The (10-10) surface of Nb2PtGa3 in P63/mmc (13.4 Å film) was studied in HSE06 hybrid DFT, where its work function φ equals 4.08 eV.
a (110)-oriented GaNbPd surface in I4mm (6.1 Å thick) was studied in HSE06 hybrid DFT, where its work function φ equals 4.25 eV.
a (11-20)-oriented CoCu surface in R-3m (5.0 Å thick) was studied in r²SCAN+rVV10, where its work function φ equals 4.53 eV.
Within r2SCAN meta-GGA, a (11-20)-oriented CSnY2 surface in R-3m (7.2 Å thick) is found to have a work function φ of 2.23 eV.
Within HSE06 hybrid DFT, the (010) surface of GaAlAsSb in Cm (10.6 Å film) is found to have a work function φ of 4.48 eV.
a (100)-oriented InTe4Y5 surface in I4/m (9.6 Å thick) was studied in r²SCAN+SOC, where its work function φ equals 3.05 eV.
Within r2SCAN meta-GGA, a (001)-oriented anti-B-sesquioxide-type Mg3N2 surface (10.6 Å thick) is found to have a work function φ of 3.58 eV.
Within HSE03, the (100) surface of Pd6ZnSi in I4/mmm (10.1 Å film) is found to have a work function φ of 4.88 eV.
A thin (110)-oriented layer of Al3NbRh2 (~8 Å thick, indexed on the ordered crystal's axes, outermost Al replaced by Ag) was studied in HSE06 hybrid DFT, where its work function φ equals 4.52 eV.
a (100)-oriented CuP2Zr surface in P4/nmm (5.3 Å thick) was studied in r2SCAN meta-GGA, where its work function φ equals 4.63 eV.
Within TM, a thin (10-10)-oriented layer of PtScSn (around 8 angstroms thick, outermost platinum swapped out for copper) is found to have a work function φ of 4.54 eV.
Within r2SCAN meta-GGA, a (101)-oriented AlPb2Zr5 surface in I4/mcm (12.3 Å thick) is found to have a work function φ of 3.59 eV.
a (001)-oriented NbTa10 surface in C2/m (21.3 Å thick) was studied in HSE06 hybrid DFT, where its work function φ equals 3.71 eV.
Within r2SCAN meta-GGA, a (110) film of Fe5WSi4 (about 8 Å thick (on the ordered crystal's own axes), with Cr for the outermost Fe) (remark: doubtful) is found to have a work function φ of 4.63 eV.
Within TM, a sheet of HfZrTaS6 in P312 (1 layer) is found to have a work function φ of 5.23 eV.
Within HSE06 hybrid DFT, a (110)-oriented Co4Ti5W surface in P4/mmm (8.5 Å thick) is found to have a work function φ of 4.33 eV.